Simulation summary

* In2GaAlO6 [P-6m2, #187], neutral missing O atom (next to 1 Ga and 3 In), 30-atom simulation cell, with respect to the elemental phases: GGA-PBE formation energy E_f 4.19 eV
* Sc2Te3 (scandium(III) telluride), ultrathin sheet: HSEsol calculated bandgap energy 1.29 eV
* InAs (indium arsenide) [Pa-3, #205], (001)-oriented surface, 3.7 Å thick film: r²SCAN average nearest-neighbor distance ⟨d_NN⟩ 2.594 angstrom, vertical distance between the film's topmost and bottommost nuclei 2.459 angstrom, min. internuclear distance 2.594 angstrom
* bulk Janus 3R-MoSSe, ultrathin sheet, 2-layer stack: HSE03 calculated minimum vertical band gap 1.525 eV
* NiPdGe2 [Pmn21, #31]: r²SCAN mean atomic volume 14.8 Å3/atom
* CdHg4Se4Te [Imm2, #44], Sb replacing Hg (site 4 of 4), substitution level 1/12: GGA-PBE substitutional energy 1.06 eV
* TaWS3Se [P3m1], Sb substituting for S (site 3 of 6), 16.7% Sb: r2SCAN+D3(BJ) unit-cell edge length a 3.254 angstrom, c 25.99 angstrom, mean dopant-site bond length (CN = 3) 2.983 angstrom, relative change in volume per atom 2.881 %
* L10 iron palladium(110) surface [P4/mmm, #123], 15.3 Å thick film: GGA-PBE average DOS within approximately ±0.2 eV of the Fermi level 0.824 states/eV per atom, degree of spin polarisation around E_F -63.88 %, largest on-site spin moment 3.123 μ_B
* zinc-blende ZnTe(110) surface, 15.0 Å thick film: HSE06@PBE calculated bandgap energy 2.51 eV; vs experimental value: bulk ZnTe (F-43m): band gap = 2.26 eV (bulk)
* HfWO5 [Pm, #6], -1% biaxial strain in the (001) plane, indexed on the ordered cell: GGA-PBEsol (remark: doubtful: the average over energy may be far from the value at the Fermi level itself, and can even change the other way) average DOS within approximately ±0.4 eV of the Fermi level 0.041 states/eV per atom
* MoSeTe [P63mc, #186]: PBE+D3(BJ) conduction-band effective mass 0.49 m_e
* 2H-WTe2 [P63/mmc], sheet, 1 layer: HSE06@PBE calculated minimum vertical band gap 1.467 eV
* MnP-type platinum silicide(001) surface, 11.8 Å thick film: GGA-PBEsol average DOS within approximately ±0.2 eV of the Fermi level 0.311 states/eV per atom
* HgZnSeTe [P3m1], neutral Se vacancy, 36-atom cell, from the pure elements: GGA-PBEsol formation energy E_f 1.94 eV
* rutile iridium oxide, neutral interstitial C, 24-atom host supercell: GGA-PBEsol average DOS within approximately ±0.4 eV of the Fermi level 0.479 states/eV per atom
* CoPd3 [Pm-3m]: AM05 magnetic moment per atom 0.79 μ_B/atom; vs experimental value: CoPd3 (phase not stated): saturation moment per atom = 0.85 μB (extrapolated to 0 K and infinite field, magnetic induction)